Simulation summary

Crystal & Case & Functional & Quadrupole coupling eQVzz/h of ²⁷Al [MHz] & Field-gradient asymmetry η & Net spin on the atom (in its Voronoi cell) [electrons] & Net d spin on the atom (in its PAW sphere) [electrons] \\
\hline
wurtzite aluminium nitride & cobalt-for-aluminum substitution (Co(Al)), charge -1, spin 3/2, about C3v symmetry, nucleus: Al with 4 N at 1.84 to 1.91 Å, 3.11 Å from the atom with the most spin, mean of 6 alike & HSE06 hybrid DFT & -4.67 & 0.38 & 0.006 & 0.002 \\